Relaxed structures from a DFT study of these cases:
- Mo(CO)6 adsorbed on a full inhibitor layer of butylamine (bound by BuNH2 → C4H10N* + ½ H2; 5.6 per nm²) on bare TiN(100)
- the reaction [C4H10N]* + Mo(CO)6 → [C4H10N]Mo(CO)5* + CO at a full inhibitor layer of butylamine (bound by BuNH2 → C4H10N* + ½ H2; 5.6 per nm²) on bare TiN(100)
- the reaction Mo(CO)6 → Mo(CO)5* + CO* at a full inhibitor layer of butylamine (bound by BuNH2 → C4H10N* + ½ H2; 5.6 per nm²) on bare TiN(100)
- Mo(CO)6 adsorbed on a full inhibitor layer of butylamine (bound by BuNH2 → C4H10N* + ½ H2; 5.6 per nm²), less one molecule per cell, on bare TiN(100)
- the reaction [C4H10N]* + Mo(CO)6 → [C4H10N]Mo(CO)5* + CO at a full inhibitor layer of butylamine (bound by BuNH2 → C4H10N* + ½ H2; 5.6 per nm²), less one molecule per cell, on bare TiN(100)

They can include metastable forms and reference structures, such as a clean host or a free molecule. Learned potentials proposed many of the starting structures, and made any amorphous part.

A slab (C42H90MoN89O6Ti80), relaxed in r2SCAN+rVV10 with the first 80 atoms held:
308
Lattice="13.3585 0 0 0 13.3585 0 0 0 30" pbc="T T F"
N 0 0 6
N 6.679 0 6
Ti 4.676 0.668 6
Ti 11.355 0.668 6
N 2.672 1.336 6
N 9.351 1.336 6
Ti 0.668 2.004 6
Ti 7.347 2.004 6
N 5.343 2.672 6
N 12.023 2.672 6
Ti 3.34 3.34 6
Ti 10.019 3.34 6
N 1.336 4.008 6
N 8.015 4.008 6
Ti 6.011 4.676 6
Ti 12.691 4.676 6
N 4.008 5.343 6
N 10.687 5.343 6
Ti 2.004 6.011 6
Ti 8.683 6.011 6
N 0 6.679 6
N 6.679 6.679 6
Ti 4.676 7.347 6
Ti 11.355 7.347 6
N 2.672 8.015 6
N 9.351 8.015 6
Ti 0.668 8.683 6
Ti 7.347 8.683 6
N 5.343 9.351 6
N 12.023 9.351 6
Ti 3.34 10.019 6
Ti 10.019 10.019 6
N 1.336 10.687 6
N 8.015 10.687 6
Ti 6.011 11.355 6
Ti 12.691 11.355 6
N 4.008 12.023 6
N 10.687 12.023 6
Ti 2.004 12.691 6
Ti 8.683 12.691 6
Ti 0 0 8.112
Ti 6.679 0 8.112
N 4.676 0.668 8.112
N 11.355 0.668 8.112
Ti 2.672 1.336 8.112
Ti 9.351 1.336 8.112
N 0.668 2.004 8.112
N 7.347 2.004 8.112
Ti 5.343 2.672 8.112
Ti 12.023 2.672 8.112
N 3.34 3.34 8.112
N 10.019 3.34 8.112
Ti 1.336 4.008 8.112
Ti 8.015 4.008 8.112
N 6.011 4.676 8.112
N 12.691 4.676 8.112
Ti 4.008 5.343 8.112
Ti 10.687 5.343 8.112
N 2.004 6.011 8.112
N 8.683 6.011 8.112
Ti 0 6.679 8.112
Ti 6.679 6.679 8.112
N 4.676 7.347 8.112
N 11.355 7.347 8.112
Ti 2.672 8.015 8.112
Ti 9.351 8.015 8.112
N 0.668 8.683 8.112
N 7.347 8.683 8.112
Ti 5.343 9.351 8.112
Ti 12.023 9.351 8.112
N 3.34 10.019 8.112
N 10.019 10.019 8.112
Ti 1.336 10.687 8.112
Ti 8.015 10.687 8.112
N 6.011 11.355 8.112
N 12.691 11.355 8.112
Ti 4.008 12.023 8.112
Ti 10.687 12.023 8.112
N 2.004 12.691 8.112
N 8.683 12.691 8.112
Ti 4.673 0.662 10.242
Ti 11.364 0.672 10.247
N 9.351 1.336 10.237
Ti 0.659 1.983 10.232
Ti 7.341 1.999 10.221
N 5.342 2.676 10.236
Ti 3.338 3.338 10.224
Ti 10.008 3.338 10.233
N 1.335 4.002 10.239
Ti 6.009 4.687 10.23
Ti 12.695 4.67 10.233
N 10.687 5.338 10.233
Ti 2.016 6.013 10.24
Ti 8.688 6.02 10.232
N 6.678 6.685 10.237
Ti 4.658 7.347 10.24
Ti 11.35 7.343 10.221
N 2.671 8.017 10.236
N 9.351 8.019 10.25
Ti 0.667 8.635 10.222
Ti 7.341 8.691 10.234
N 12.026 9.35 10.234
Ti 3.382 10.007 10.236
Ti 10.016 10.015 10.226
N 1.339 10.682 10.246
N 8.013 10.689 10.243
Ti 6.01 11.376 10.243
Ti 12.655 11.375 10.215
N 4.01 12.022 10.236
Ti 2.022 12.72 10.228
Ti 8.69 12.688 10.23
N 0.002 13.352 10.24
N 6.679 0.002 10.254
N 2.674 1.34 10.251
N 12.02 2.667 10.257
N 8.011 4.012 10.251
N 4.007 5.344 10.251
N 0.002 6.664 10.254
N 5.353 9.355 10.259
N 10.681 12.024 10.257
Ti 9.349 1.337 12.221
Ti 5.33 2.681 12.217
Ti 1.343 3.996 12.223
Ti 10.679 5.334 12.215
Ti 6.687 6.695 12.217
Ti 12.032 9.352 12.211
Ti 1.344 10.679 12.203
Ti 8.013 10.69 12.223
N 4.661 0.691 12.338
N 0.675 1.988 12.307
N 7.342 2.005 12.296
N 3.348 3.347 12.291
N 10 3.341 12.322
N 12.687 4.657 12.335
N 8.69 6.03 12.331
N 4.679 7.346 12.294
N 11.365 7.338 12.28
Ti 2.655 8.009 12.268
N 0.654 8.692 12.33
N 7.358 8.685 12.325
N 3.334 10.021 12.344
N 12.702 11.33 12.313
Ti 4.017 12.037 12.274
N 2.004 12.668 12.321
N 8.677 12.689 12.295
Ti 0.003 13.331 12.261
N 11.352 0.672 12.382
N 5.998 4.691 12.366
N 1.998 5.996 12.361
N 10.021 10.025 12.371
N 6.035 11.369 12.37
Ti 6.706 0.023 12.61
Ti 2.657 1.342 12.559
Ti 12.03 2.664 12.593
Ti 8.004 3.999 12.559
Ti 4.005 5.35 12.596
Ti 13.345 6.667 12.577
Ti 9.381 8.01 12.585
Ti 5.333 9.351 12.562
Ti 10.682 12.007 12.595
N 6.856 0.302 14.508
N 2.523 1.545 14.469
N 12.093 2.8 14.516
N 7.99 3.964 14.479
N 3.933 5.457 14.527
N 13.206 6.701 14.5
N 9.565 7.966 14.506
N 5.376 9.126 14.491
N 10.675 12.106 14.518
O 2.439 8.344 14.596
O 4.156 12.055 14.591
H 6.876 1.292 14.747
O 0.277 12.705 14.672
H 1.594 1.748 14.83
H 12.164 3.769 14.811
H 12.631 7.476 14.825
H 4.675 8.471 14.824
H 10.786 13.067 14.827
H 7.436 4.689 14.923
H 3.031 5.696 14.925
H 4.179 2.705 15.045
H 10.189 6.032 14.983
H 9.433 8.85 14.986
H 7.272 9.791 15.028
H 8.937 2.225 15.128
H 0.737 4.968 15.232
H 7.069 8.068 15.191
H 5.786 6.138 15.253
C 6.54 9.028 15.335
C 2.189 9.223 15.305
C 3.554 1.875 15.428
C 3.479 11.607 15.408
H 7.088 11.807 15.414
C 0.835 11.965 15.356
H 12.46 0.987 15.471
C 8.793 3.269 15.455
H 9.809 3.693 15.524
C 4.973 5.439 15.533
C 9.675 6.886 15.455
H 11.085 10.32 15.54
H 4.237 1.027 15.557
H 5.444 4.444 15.58
C 0.111 5.798 15.592
C 11.952 1.934 15.664
H 8.677 6.494 15.732
H 9.432 10.899 15.723
C 10.484 11.237 15.657
C 7.236 12.867 15.653
H 10.895 1.675 15.848
H 8.312 12.987 15.872
H 12.533 5.336 15.955
H 1.786 6.782 16.537
H 11.465 7.439 16.532
Mo 2.009 10.812 16.577
H 7.124 2.901 16.745
H 2.494 3.267 16.661
C 10.401 7.281 16.737
C 2.977 2.288 16.775
H 0.175 2.892 16.755
C 8.145 3.296 16.829
C 0.773 6.464 16.797
C 6.242 9.188 16.818
H 5.406 12.89 16.788
C 12.509 2.551 16.938
C 4.492 5.808 16.931
H 4.068 6.822 16.914
C 6.444 13.215 16.912
H 6.409 0.947 17.012
H 2.182 1.583 17.049
H 0.215 7.378 17.023
H 5.819 10.184 17.003
C 10.851 11.923 16.97
H 11.933 12.101 16.992
H 10.386 12.919 16.975
H 8.039 4.345 17.129
H 10.017 8.251 17.067
H 5.468 8.466 17.102
H 11.929 3.452 17.175
H 3.672 5.138 17.213
H 8.258 9.668 17.329
H 7.882 7.969 17.433
H 9.018 1.494 17.6
H 4.843 2.979 17.576
H 10.674 5.314 17.576
C 0.435 9.971 17.588
H 6.43 6.375 17.664
C 7.487 8.964 17.66
H 1.392 4.685 17.835
H 13.162 0.766 17.937
C 4.013 2.333 17.887
C 8.902 2.541 17.907
C 10.235 6.276 17.869
H 4.436 1.333 18.005
H 9.915 2.948 17.993
H 6.005 4.711 17.984
C 0.812 5.59 18.042
C 5.601 5.727 17.974
H 9.166 6.083 18.022
C 3.183 9.872 17.983
H 7.254 11.557 17.992
C 2.075 12.298 18.001
C 12.484 1.606 18.129
H 11.486 1.169 18.224
O 12.98 9.471 18.219
H 10.742 10.136 18.17
C 10.42 11.178 18.225
C 7.019 12.606 18.182
H 13.158 5.245 18.278
H 9.33 11.158 18.27
H 7.973 13.089 18.42
O 3.734 9.424 18.881
O 2.154 13.016 18.889
H 2.411 6.677 19.02
H 2.991 3.782 19.143
H 11.908 6.994 19.051
H 7.182 2.231 19.188
C 3.461 2.799 19.226
C 1.402 6.322 19.238
C 10.849 6.762 19.174
C 7.279 9.089 19.162
H 5.145 12.166 19.179
C 8.204 2.615 19.257
C 12.864 2.292 19.433
H 0.494 2.751 19.363
C 5.153 6.098 19.38
H 4.751 7.112 19.416
H 6.824 10.044 19.428
C 6.077 12.704 19.374
H 0.799 7.195 19.501
H 10.356 7.677 19.513
H 6.621 8.304 19.532
C 10.956 11.818 19.499
H 12.048 11.877 19.484
H 5.816 0.383 19.594
H 2.708 2.102 19.598
H 8.143 3.649 19.605
H 10.576 12.836 19.615
H 12.151 3.087 19.673
H 4.373 5.422 19.733
H 8.228 9.011 19.7
H 8.727 2.035 20.02
H 4.249 2.871 19.979
H 10.758 6.018 19.968
H 1.458 5.679 20.12
H 5.984 6.042 20.087
H 12.877 1.59 20.269
H 6.523 12.279 20.276
H 10.664 11.251 20.385

A slab (C36H90N89Ti80), relaxed in r2SCAN+rVV10 with the first 80 atoms held:
295
Lattice="13.3585 0 0 0 13.3585 0 0 0 27.5" pbc="T T F"
N 0 0 6
N 6.679 0 6
Ti 4.676 0.668 6
Ti 11.355 0.668 6
N 2.672 1.336 6
N 9.351 1.336 6
Ti 0.668 2.004 6
Ti 7.347 2.004 6
N 5.343 2.672 6
N 12.023 2.672 6
Ti 3.34 3.34 6
Ti 10.019 3.34 6
N 1.336 4.008 6
N 8.015 4.008 6
Ti 6.011 4.676 6
Ti 12.691 4.676 6
N 4.008 5.343 6
N 10.687 5.343 6
Ti 2.004 6.011 6
Ti 8.683 6.011 6
N 0 6.679 6
N 6.679 6.679 6
Ti 4.676 7.347 6
Ti 11.355 7.347 6
N 2.672 8.015 6
N 9.351 8.015 6
Ti 0.668 8.683 6
Ti 7.347 8.683 6
N 5.343 9.351 6
N 12.023 9.351 6
Ti 3.34 10.019 6
Ti 10.019 10.019 6
N 1.336 10.687 6
N 8.015 10.687 6
Ti 6.011 11.355 6
Ti 12.691 11.355 6
N 4.008 12.023 6
N 10.687 12.023 6
Ti 2.004 12.691 6
Ti 8.683 12.691 6
Ti 0 0 8.112
Ti 6.679 0 8.112
N 4.676 0.668 8.112
N 11.355 0.668 8.112
Ti 2.672 1.336 8.112
Ti 9.351 1.336 8.112
N 0.668 2.004 8.112
N 7.347 2.004 8.112
Ti 5.343 2.672 8.112
Ti 12.023 2.672 8.112
N 3.34 3.34 8.112
N 10.019 3.34 8.112
Ti 1.336 4.008 8.112
Ti 8.015 4.008 8.112
N 6.011 4.676 8.112
N 12.691 4.676 8.112
Ti 4.008 5.343 8.112
Ti 10.687 5.343 8.112
N 2.004 6.011 8.112
N 8.683 6.011 8.112
Ti 0 6.679 8.112
Ti 6.679 6.679 8.112
N 4.676 7.347 8.112
N 11.355 7.347 8.112
Ti 2.672 8.015 8.112
Ti 9.351 8.015 8.112
N 0.668 8.683 8.112
N 7.347 8.683 8.112
Ti 5.343 9.351 8.112
Ti 12.023 9.351 8.112
N 3.34 10.019 8.112
N 10.019 10.019 8.112
Ti 1.336 10.687 8.112
Ti 8.015 10.687 8.112
N 6.011 11.355 8.112
N 12.691 11.355 8.112
Ti 4.008 12.023 8.112
Ti 10.687 12.023 8.112
N 2.004 12.691 8.112
N 8.683 12.691 8.112
N 0 0 10.232
Ti 4.677 0.67 10.234
Ti 11.359 0.68 10.24
N 9.351 1.336 10.24
Ti 0.67 2.001 10.228
Ti 7.346 2.003 10.232
N 5.344 2.674 10.24
Ti 3.34 3.335 10.23
Ti 10.012 3.34 10.233
N 1.336 4.008 10.239
Ti 6.009 4.679 10.233
Ti 12.692 4.677 10.235
N 10.686 5.342 10.235
Ti 2.011 6.012 10.232
Ti 8.684 6.018 10.238
N 6.679 6.68 10.239
Ti 4.67 7.34 10.231
Ti 11.354 7.346 10.228
N 2.67 8.016 10.235
Ti 0.654 8.643 10.218
Ti 7.334 8.688 10.237
N 12.022 9.351 10.229
Ti 3.38 10.007 10.218
Ti 10.012 10.008 10.23
N 1.337 10.685 10.246
N 8.015 10.688 10.237
Ti 6.016 11.365 10.23
Ti 12.65 11.368 10.214
N 4.009 12.024 10.237
Ti 2.017 12.725 10.214
Ti 8.69 12.689 10.239
N 6.681 0.002 10.255
N 2.675 1.341 10.253
N 12.024 2.673 10.255
N 8.012 4.011 10.256
N 4.006 5.342 10.252
N 0.001 6.67 10.256
N 9.347 8.015 10.253
N 5.347 9.35 10.251
N 10.681 12.026 10.26
Ti 9.349 1.339 12.226
Ti 5.339 2.677 12.224
Ti 1.343 4.008 12.224
Ti 10.683 5.342 12.219
Ti 6.677 6.689 12.224
Ti 2.667 8.02 12.224
Ti 12.026 9.352 12.212
Ti 1.34 10.684 12.208
Ti 8.009 10.689 12.226
Ti 4.008 12.026 12.222
Ti 0.007 13.353 12.22
N 0.687 1.997 12.316
N 7.346 1.998 12.324
N 3.344 3.345 12.306
N 10.012 3.341 12.313
N 12.689 4.667 12.341
N 1.998 6.017 12.35
N 4.674 7.346 12.301
N 11.362 7.343 12.298
N 0.666 8.698 12.348
N 7.335 8.687 12.328
N 10.015 10.013 12.335
N 12.707 11.344 12.311
N 6.012 11.354 12.312
N 2.002 12.667 12.339
N 8.69 12.689 12.338
N 4.667 0.676 12.361
N 11.359 0.676 12.363
N 6.003 4.682 12.351
N 8.684 6.027 12.354
N 3.331 10.029 12.365
Ti 2.658 1.331 12.585
Ti 12.037 2.67 12.576
Ti 8.01 4.001 12.579
Ti 3.999 5.34 12.585
Ti 13.357 6.679 12.595
Ti 9.367 8.024 12.577
Ti 5.323 9.347 12.576
Ti 10.699 12.02 12.579
Ti 6.672 13.356 12.579
N 2.558 1.381 14.511
N 12.112 2.719 14.502
N 8.052 3.901 14.497
N 3.933 5.343 14.514
N 13.211 6.703 14.525
N 9.466 8.061 14.507
N 5.304 9.235 14.503
N 10.877 11.889 14.509
N 6.713 13.223 14.499
H 11.612 9.955 14.632
H 8.824 2.002 14.85
H 12.587 7.441 14.846
H 7.444 11.289 14.751
H 0.129 11.769 14.759
H 1.853 1.999 14.907
H 12.058 3.651 14.897
H 6.146 7.362 14.858
H 7.677 4.686 15.021
H 3.372 6.069 14.951
H 9.981 6.108 15.024
H 9.403 8.964 14.969
H 4.754 9.9 15.038
H 6.333 0.611 15.072
H 4.985 3.631 15.053
H 0.422 9.281 15.127
H 10.697 12.703 15.088
C 11.596 10.876 15.242
H 3.821 13.216 15.162
H 12.757 0.882 15.258
H 0.785 4.997 15.264
H 2.408 10.836 15.26
C 7.419 12.25 15.297
C 8.708 2.966 15.376
C 6.038 8.34 15.366
H 8.476 12.53 15.438
C 3.379 0.792 15.539
C 12.099 1.718 15.54
C 4.657 4.582 15.5
C 9.458 6.977 15.457
H 7.07 8.694 15.529
H 9.732 3.295 15.625
C 0.099 5.783 15.607
C 13.04 11.238 15.609
H 11.09 1.279 15.659
H 8.429 6.621 15.653
H 4.244 1.438 15.787
H 5.589 5.095 15.803
H 12.525 5.271 15.909
C 0.522 10.012 15.94
C 2 10.317 16.138
H 11.058 10.579 16.159
H 2.579 9.401 16.275
H 6.948 2.319 16.42
H 13.038 11.944 16.447
H 2.964 3.697 16.473
H 5.804 11.53 16.514
H 1.67 6.837 16.646
H 4.427 7.563 16.561
H 11.128 7.644 16.641
H 1.759 13.214 16.572
C 7.937 2.725 16.666
C 5.369 8.106 16.714
C 6.786 11.996 16.657
C 2.602 0.511 16.818
H 0.168 2.717 16.796
C 3.837 4.301 16.753
C 10.088 7.327 16.797
H 0.122 9.523 16.836
C 12.525 2.279 16.889
C 0.665 6.449 16.861
H 2.167 10.957 17.006
H 11.855 3.115 17.139
H 7.754 3.695 17.148
H 3.443 5.256 17.129
H 0.049 7.326 17.094
H 5.094 9.08 17.142
H 7.853 10.174 17.057
H 6.601 12.96 17.148
H 8.817 0.829 17.171
H 2.162 1.453 17.176
H 9.564 8.197 17.216
H 6.571 6.408 17.258
H 10.614 5.331 17.395
H 4.995 2.651 17.495
C 8.653 1.806 17.644
C 7.651 11.128 17.561
H 3.893 12.323 17.566
C 6.247 7.355 17.706
H 8.627 11.612 17.696
H 13.245 0.485 17.829
C 10.038 6.176 17.793
H 9.648 2.214 17.855
C 4.621 3.612 17.862
H 1.292 4.644 17.86
H 9.004 5.823 17.883
H 7.162 7.933 17.885
C 3.437 13.25 17.93
C 12.506 1.269 18.026
H 11.53 0.771 18.056
H 5.509 4.208 18.1
C 0.692 5.533 18.077
H 4.272 0.559 18.174
H 13.035 5.168 18.272
H 6.888 1.223 18.769
H 6.043 10.378 18.808
C 7.888 1.628 18.95
H 2.901 2.808 18.911
H 4.651 6.468 18.87
C 7.012 10.873 18.919
C 5.542 7.08 19.027
H 1.795 12.285 18.97
C 3.801 3.391 19.125
H 11.591 6.941 19.098
H 2.256 6.582 19.152
C 10.567 6.566 19.166
C 2.624 12.966 19.185
C 1.234 6.231 19.316
C 12.796 1.919 19.372
H 0.403 2.433 19.355
H 6.841 11.813 19.45
H 7.762 2.587 19.46
H 5.223 8.011 19.502
H 2.194 0.526 19.591
H 8.403 0.95 19.633
H 12.036 2.667 19.615
H 3.481 4.341 19.558
H 0.629 7.106 19.569
H 9.955 7.358 19.606
H 7.638 10.24 19.551
H 6.188 6.551 19.73
H 4.372 2.852 19.885
H 10.568 5.721 19.858
H 3.235 12.509 19.966
H 12.821 1.188 20.182
H 1.241 5.568 20.184

A slab (C42H90MoN89O6Ti80), relaxed in r2SCAN+rVV10 with the first 80 atoms held:
308
Lattice="13.3585 0 0 0 13.3585 0 0 0 30" pbc="T T F"
N 0 0 6
N 6.679 0 6
Ti 4.676 0.668 6
Ti 11.355 0.668 6
N 2.672 1.336 6
N 9.351 1.336 6
Ti 0.668 2.004 6
Ti 7.347 2.004 6
N 5.343 2.672 6
N 12.023 2.672 6
Ti 3.34 3.34 6
Ti 10.019 3.34 6
N 1.336 4.008 6
N 8.015 4.008 6
Ti 6.011 4.676 6
Ti 12.691 4.676 6
N 4.008 5.343 6
N 10.687 5.343 6
Ti 2.004 6.011 6
Ti 8.683 6.011 6
N 0 6.679 6
N 6.679 6.679 6
Ti 4.676 7.347 6
Ti 11.355 7.347 6
N 2.672 8.015 6
N 9.351 8.015 6
Ti 0.668 8.683 6
Ti 7.347 8.683 6
N 5.343 9.351 6
N 12.023 9.351 6
Ti 3.34 10.019 6
Ti 10.019 10.019 6
N 1.336 10.687 6
N 8.015 10.687 6
Ti 6.011 11.355 6
Ti 12.691 11.355 6
N 4.008 12.023 6
N 10.687 12.023 6
Ti 2.004 12.691 6
Ti 8.683 12.691 6
Ti 0 0 8.112
Ti 6.679 0 8.112
N 4.676 0.668 8.112
N 11.355 0.668 8.112
Ti 2.672 1.336 8.112
Ti 9.351 1.336 8.112
N 0.668 2.004 8.112
N 7.347 2.004 8.112
Ti 5.343 2.672 8.112
Ti 12.023 2.672 8.112
N 3.34 3.34 8.112
N 10.019 3.34 8.112
Ti 1.336 4.008 8.112
Ti 8.015 4.008 8.112
N 6.011 4.676 8.112
N 12.691 4.676 8.112
Ti 4.008 5.343 8.112
Ti 10.687 5.343 8.112
N 2.004 6.011 8.112
N 8.683 6.011 8.112
Ti 0 6.679 8.112
Ti 6.679 6.679 8.112
N 4.676 7.347 8.112
N 11.355 7.347 8.112
Ti 2.672 8.015 8.112
Ti 9.351 8.015 8.112
N 0.668 8.683 8.112
N 7.347 8.683 8.112
Ti 5.343 9.351 8.112
Ti 12.023 9.351 8.112
N 3.34 10.019 8.112
N 10.019 10.019 8.112
Ti 1.336 10.687 8.112
Ti 8.015 10.687 8.112
N 6.011 11.355 8.112
N 12.691 11.355 8.112
Ti 4.008 12.023 8.112
Ti 10.687 12.023 8.112
N 2.004 12.691 8.112
N 8.683 12.691 8.112
N 6.677 0.006 10.247
Ti 4.668 0.665 10.233
Ti 11.365 0.661 10.24
N 2.672 1.336 10.244
N 9.353 1.334 10.234
Ti 0.664 1.982 10.232
Ti 7.342 1.998 10.216
N 5.342 2.677 10.231
Ti 3.336 3.345 10.218
Ti 10.004 3.339 10.23
N 1.332 4.005 10.235
N 8.01 4.013 10.25
Ti 6.01 4.688 10.225
Ti 12.685 4.656 10.236
N 4.004 5.348 10.244
N 10.687 5.342 10.239
Ti 2 6.024 10.233
Ti 8.69 6.022 10.231
N 6.678 6.686 10.233
N 13.356 6.665 10.244
Ti 11.364 7.348 10.236
Ti 4.659 7.352 10.227
N 2.668 8.022 10.237
Ti 0.663 8.682 10.247
Ti 7.342 8.694 10.229
N 5.354 9.359 10.238
Ti 10.031 10.017 10.24
N 8.017 10.69 10.241
Ti 6.009 11.379 10.236
N 4.007 12.025 10.249
Ti 8.685 12.69 10.227
N 0.002 13.349 10.234
N 12.016 2.664 10.25
N 9.354 8.02 10.253
N 12.026 9.351 10.252
Ti 3.357 10.026 10.251
N 1.343 10.68 10.274
Ti 12.684 11.351 10.255
N 10.687 12.02 10.257
Ti 2.011 12.69 10.254
Ti 9.343 1.334 12.216
Ti 5.332 2.683 12.208
Ti 1.34 3.996 12.217
Ti 10.678 5.331 12.221
Ti 6.673 6.693 12.21
Ti 8.014 10.704 12.219
N 4.659 0.698 12.335
N 11.34 0.661 12.342
N 0.677 2.001 12.294
N 7.341 2.005 12.284
N 9.991 3.345 12.342
N 3.352 3.351 12.277
N 12.677 4.628 12.332
N 8.686 6.028 12.326
N 4.684 7.347 12.281
N 11.365 7.321 12.318
Ti 2.687 7.982 12.304
N 0.632 8.64 12.252
N 7.342 8.695 12.318
Ti 12.017 9.352 12.286
N 3.423 10.028 12.273
N 12.695 11.343 12.336
Ti 4.037 12.057 12.288
N 2.012 12.686 12.328
N 8.67 12.696 12.294
Ti 0.003 13.343 12.268
N 5.997 4.692 12.356
N 1.987 6 12.367
N 10.01 10.032 12.383
N 6.043 11.392 12.363
Ti 1.373 10.647 12.472
Ti 6.697 0.037 12.621
Ti 2.669 1.359 12.574
Ti 12.008 2.668 12.599
Ti 8.003 3.995 12.57
Ti 4.014 5.336 12.588
Ti 13.345 6.662 12.608
Ti 9.351 8.001 12.579
Ti 5.361 9.352 12.595
Ti 10.669 12.022 12.627
C 1.925 9.61 14.23
O 2.476 8.5 14.336
N 6.797 0.364 14.51
N 2.532 1.585 14.461
N 12.036 2.518 14.509
N 7.858 3.983 14.484
N 3.912 5.491 14.493
N 13.193 6.678 14.517
N 9.398 7.966 14.486
N 5.365 9.199 14.495
N 10.574 12.165 14.543
O 0.02 13.334 14.514
H 6.878 1.353 14.742
O 12.263 9.426 14.663
O 3.968 12.056 14.661
H 12.125 1.566 14.842
H 1.58 1.755 14.772
H 7.163 4.646 14.813
H 3.076 6.003 14.757
H 12.331 7.122 14.821
H 4.443 8.92 14.824
H 10.729 13.126 14.843
H 9.336 8.887 14.909
C 0.539 12.412 15.019
H 10.078 6.123 15.204
H 3.965 2.847 15.346
H 11.842 4.419 15.309
C 3.098 11.665 15.328
H 8.917 2.409 15.358
H 7.154 9.746 15.431
C 13.068 9.916 15.35
H 6.945 11.854 15.391
H 4.276 1.118 15.507
C 3.48 1.87 15.518
H 1.09 5.321 15.494
C 9.403 6.942 15.503
H 6.838 8.028 15.454
C 6.342 9.011 15.539
C 8.586 3.431 15.601
C 12.28 3.452 15.583
H 5.357 4.47 15.596
C 4.821 5.427 15.614
H 5.594 6.219 15.552
C 0.665 6.324 15.649
H 8.409 6.47 15.603
H 10.549 10.354 15.573
H 0.002 3.645 15.696
H 1.524 7.005 15.719
H 9.048 11.237 15.681
C 10.143 11.36 15.669
C 7.097 12.906 15.662
H 9.509 4 15.789
H 8.159 13.019 15.927
Mo 1.35 10.896 15.963
H 6.782 2.937 16.651
H 10.732 2.588 16.782
H 2.042 2.723 16.832
H 10.854 7.853 16.801
H 5.24 12.912 16.762
H 2.168 0.974 16.945
C 2.762 1.893 16.86
C 11.738 2.983 16.93
C 7.737 3.436 16.866
C 4.084 5.565 16.939
H 12.297 5.887 16.856
H 3.527 6.509 16.925
C 9.817 7.502 16.854
C 5.721 9.124 16.924
C 6.28 13.216 16.913
H 12.649 1.022 17.042
H 3.333 4.769 16.999
C 13.28 6.354 16.981
H 4.887 8.412 16.982
H 9.209 8.393 17.045
H 5.279 10.122 17.044
C 10.576 11.937 17.012
H 11.646 12.171 16.968
H 6.268 0.942 17.07
H 7.483 4.479 17.091
C 2.085 9.392 17.213
H 10.054 12.89 17.184
H 13.091 7.4 17.261
C 12.573 1.933 17.65
H 11.641 3.851 17.594
C 0.977 11.827 17.735
H 0.235 2.3 17.776
H 0.83 4.603 17.817
H 8.606 1.749 17.873
H 10.3 5.668 17.878
H 7.116 7.837 17.922
H 6.967 11.463 17.932
H 4.273 2.921 17.994
H 8.625 6.152 18.026
C 9.651 6.54 18.02
O 2.429 8.624 17.985
H 7.541 9.525 17.996
H 10.927 10.082 18.022
C 3.639 2.034 18.092
C 8.377 2.8 18.091
C 0.68 5.653 18.099
H 5.725 6.327 18.095
C 6.692 8.837 18.058
H 9.269 10.636 18.108
C 6.848 12.528 18.148
H 4.313 1.179 18.152
H 5.549 4.592 18.168
C 4.982 5.526 18.165
H 1.677 6.088 18.187
C 10.309 10.976 18.163
H 9.336 3.283 18.299
H 7.857 12.91 18.342
O 0.798 12.317 18.759
H 10.974 1.202 18.923
C 11.987 1.6 19.015
H 6.499 2.485 19.135
H 4.98 12.305 19.231
C 7.493 2.895 19.327
H 2.127 2.964 19.346
C 2.817 2.116 19.373
H 12.33 5.307 19.399
C 13.339 5.727 19.448
C 9.951 7.209 19.354
H 10.965 7.616 19.368
C 6.044 8.945 19.43
C 5.988 12.697 19.394
H 12.589 0.862 19.546
H 2.217 1.212 19.506
C 4.209 5.648 19.471
H 3.634 6.576 19.506
H 9.262 8.04 19.529
H 5.216 8.24 19.526
C 10.573 11.57 19.538
H 11.933 2.499 19.635
H 7.364 3.937 19.632
H 3.503 4.822 19.583
H 5.64 9.946 19.592
H 11.607 11.905 19.631
H 5.891 0.39 19.67
H 9.929 12.434 19.724
H 13.248 6.762 19.785
H 7.924 2.352 20.171
H 0.533 5.177 20.213
H 9.859 6.513 20.19
H 6.756 8.737 20.232
H 6.418 12.17 20.248
H 3.452 2.23 20.254
H 4.878 5.635 20.334
H 10.384 10.839 20.327
